crystal  system  theory  remark  activation barrier (from the adsorbed state) [eV]  transition-state energy (relative to the separated reactants) [eV]  reverse barrier (from the adsorbed products) [eV]
low-cristobalite SiO₂(101) carrying 4.9 single (Q³) SiOH groups per 100 Å²  reaction O-SiH(NMe2)2* + NH3 → O-Si(NH2)(NMe2)2* + H2 (co-reactant's ligand exchange; following O-H* + SiH(NMe2)3 → O-SiH(NMe2)2* + HNMe2; the grafted Si is bonded to one O of the surface), lateral cell size 1.63 nm²  RPBE//r2SCAN+rVV10  r2SCAN+rVV10 missed its lab check on barriers; a higher saddle may lie on the way  1.81  1.48  1.06